Calculated properties

Compound  Case  Theory  Remark  Total energy with respect to the rutile phase [meV per formula unit]
brookite TiO2 with 1 Be for Ti and 1 O vacancy in 16 formula units  lowest arrangement found, stress-free  HSE06 on r²SCAN+rVV10 geometries  the same calculation in r2SCAN+rVV10 missed its lab check; the rutile cell is partly reconstructed; the rutile cell can't hold a distortion that may lower it; the brookite cell is partly reconstructed; these methods wrongly put other TiO2 phases below rutile; the brookite cell's phonons weren't tested  -15.5
Sn-substituted α-PbO2-type TiO2 (6 Sn_Ti per 8 f.u.)  one quasi-random realization, no residual stress  HSE06 on r²SCAN+rVV10 geometries  the same calculation in r2SCAN+rVV10 missed its lab check; these methods wrongly put other TiO2 phases below rutile; the α-PbO2-type cell's phonons weren't tested  6.4